Calculated properties

Q: What does r2SCAN+rVV10 give for NiTa2S5 [Cmcm]?
A: The ρ_calc is 6.12 g/cm³, the energy above the convex hull of competing phases is 1 meV/atom, the E_coh per atom is 5.69 eV/atom and the D(E_F) is 0.102 per eV per atom.

Task: estimate the r²SCAN result for Fe₈YSi₄ [I4/mmm].
Answer: ρ_calc 6.47 g/cm³, E_coh per atom 4.89 eV/atom and D(E_F) 0.49 per eV per atom

Task: estimate the r2SCAN+rVV10 result for BiEu₃O₆ [R3].
Answer: ρ_calc 8.10 g/cm³ and E_coh per atom 5.36 eV/atom

Q: What does r2SCAN+U give for CoMg₅O₆ [C2/m]?
A: The ρ_calc is 4.09 g/cm³ and the energy above the convex hull of competing phases is 2 meV/atom.

Q: What does r2SCAN+U give for IrNiO₄ [I4₁md]?
A: The ρ_calc is 8.63 g/cm³ and the D(E_F) is 0.37 per eV per atom.

Task: estimate the r2SCAN+rVV10 result for zirconium cobalt hydride (ZrCoH₃) [Cmcm].
Answer: ρ_calc 6.42 g/cm³, energy above the convex hull of competing phases -65 meV/atom, E_coh per atom 4.06 eV/atom and D(E_F) 0.21 per eV per atom
When ZrCoH3 (Cmcm) is measured, the density is 6.5 g/cm³.

Q: What does GGA-PBE give for GaAu₂La [Cmcm]?
A: The ρ_calc is 11.46 g/cm³, the E_coh per atom is 3.95 eV/atom and the D(E_F) is 0.54 per eV per atom.

Task: estimate the r²SCAN result for ErNaO₂ [C2/c].
Answer: ρ_calc 7.04 g/cm³ and energy above the convex hull of competing phases -133 meV/atom

Q: What does GGA-PBE give for mercury titanate (HgTiO₃) [R3̄c]?
A: The ρ_calc is 8.38 g/cm³, the energy above the convex hull of competing phases is 122 meV/atom and the E_coh per atom is 4.80 eV/atom.

Q: What does PBE+U give for RuFeF₆ [P1̄]?
A: The ρ_calc is 3.98 g/cm³.

Q: What does r²SCAN give for MgSiO₆H₆ [P1]?
A: The ρ_calc is 2.63 g/cm³, the energy above the convex hull of competing phases is 53 meV/atom and the E_coh per atom is 4.40 eV/atom.

Task: estimate the r²SCAN result for titanium trihydride (TiH₃) [Pm3̄n].
Answer: ρ_calc 3.74 g/cm³, energy above the convex hull of competing phases 177 meV/atom, E_coh per atom 3.15 eV/atom and D(E_F) 0.28 per eV per atom

Q: What does GGA-PBE give for BiTi₆Sb [R3̄]?
A: The ρ_calc is 7.01 g/cm³, the E_coh per atom is 4.86 eV/atom and the D(E_F) is 1.71 per eV per atom.

Task: estimate the r²SCAN result for V₂Co₂Cu₃O₁₀ [P3̄m1].
Answer: ρ_calc 3.25 g/cm³, energy above the convex hull of competing phases 67 meV/atom and E_coh per atom 5.04 eV/atom

Q: What does GGA-PBE give for RhBO₃ [R3̄c]?
A: The ρ_calc is 5.81 g/cm³, the energy above the convex hull of competing phases is 19 meV/atom and the E_coh per atom is 5.79 eV/atom.

Task: estimate the r²SCAN result for BeLi₂C [Cmcm].
Answer: ρ_calc 1.51 g/cm³ and E_coh per atom 3.62 eV/atom

Task: estimate the r2SCAN+rVV10 result for Hg₂TlBr₅ [P2₁/m].
Answer: ρ_calc 6.61 g/cm³, energy above the convex hull of competing phases 25 meV/atom and E_coh per atom 2.04 eV/atom

Task: estimate the r²SCAN result for cubic Laves phase Os₂Th.
Answer: ρ_calc 17.87 g/cm³, energy above the convex hull of competing phases 9 meV/atom, E_coh per atom 7.64 eV/atom and D(E_F) 0.77 per eV per atom

Q: What does r²SCAN give for Co₅Th [P6/mmm]?
A: The ρ_calc is 10.31 g/cm³ and the E_coh per atom is 4.94 eV/atom.

Q: What does r2SCAN+rVV10 give for IrCaSi [P4/nmm]?
A: The ρ_calc is 7.42 g/cm³, the E_coh per atom is 5.73 eV/atom and the D(E_F) is 0.46 per eV per atom.

Task: estimate the GGA-PBE result for Ga₃Pt₄Ni [Pbam].
Answer: ρ_calc 14.77 g/cm³, E_coh per atom 4.86 eV/atom and D(E_F) 0.37 per eV per atom

Q: What does r²SCAN give for Ba3Ru2Nb2O12 [P4/mmm]?
A: The ρ_calc is 6.42 g/cm³, the energy above the convex hull of competing phases is 70 meV/atom, the E_coh per atom is 5.96 eV/atom and the D(E_F) is 0.21 per eV per atom.

Task: estimate the GGA-PBEsol result for Pd₃Ag₂O₈ [Cm].
Answer: ρ_calc 6.90 g/cm³ and D(E_F) 0.34 per eV per atom

Task: estimate the r²SCAN result for TiSrF₅ [P2₁2₁2₁].
Answer: ρ_calc 3.98 g/cm³, energy above the convex hull of competing phases 30 meV/atom and E_coh per atom 5.44 eV/atom